{"compound": "Pb2ClF5", "space_group": "I4mm", "method": "DFT (PBEsol)", "volume [Å³ per atom]": 24}
{"compound": "HfPbO₃(112̄0) slab", "space_group": "R3̄", "system": "slab thickness = 11.0 Å", "method": "HSE06 hybrid DFT", "ionization energy [eV]": 6.7}